DFT results

compound & case & functional & remark & result \\
\hline
N on O's site in amorphous In-Ga-Zn oxide (In:Ga:Zn = 1:1:2) & at an O site originally bonded to Zn at 1.93 Å, Zn at 2.01 Å, In at 2.08 Å, Zn at 2.11 Å & DD-PBE0 & a learned potential made the glass; not checked against measurements, and a related check on crystals missed; one site in one model & ΔE for filling V_O with ½N2 (q = 0 → -1, EF = E_CBM, negative if favorable) 1.00 eV; ΔE for filling V_O with ½N2 (q = +2 → -1, EF = E_CBM, negative if favorable) -0.72 eV \\
gaseous Fe(CO)4(SMe2) & name: tetracarbonyl(dimethyl sulfide)iron & ωB97M-V without VV10//ωB97X-D3(BJ) & not checked against measurements & mean static electronic polarisability 20.2 Å3 \\
MgF2(110) & reaction Mg* + 2 F* + pyridine(g) → Mg vacancy + MgF2(py)(g) (py = pyridine) at a top Mg atom (originally bonded to 5 F), 1.58 nm² cell & HSE06-D3(BJ)//r2SCAN+rVV10 & not checked against measurements & overall reaction energy per removed atom 4.49 eV \\
hexagonal La2O3 & (V_La + N_O) complex, charge +1, spin 1/2, on the O site with 4 La at a mean 2.39 Å, about C1 symmetry, nucleus: O with 1 N at 1.36 Å and 3 La at 2.59 to 2.67 Å, 1.36 Å from the atom with the most spin & DFT-HSE06 & - & Fermi contact hyperfine coupling a_iso of ¹⁷O -18.2 MHz; anisotropic part b of the ¹⁷O hyperfine interaction (A∥ = a_iso + 2b) -29.2 MHz; ¹⁷O NQCC -11.5 MHz; asymmetry parameter of the electric-field-gradient (EFG) tensor 0.34; spin density integrated over the atom's Voronoi cell 0.163 electrons; spin-up minus spin-down s occupation in the atom's PAW sphere 0.003 electrons \\